Simulation summary

Formula	Symmetry	System	Method	Remark	Highest zone-center phonon [cm⁻¹]
MgCdPI	P3m1	biaxial ε∥ = +0.5%, (0001) plane	PBEsol+D3(BJ)	without LO-TO splitting	403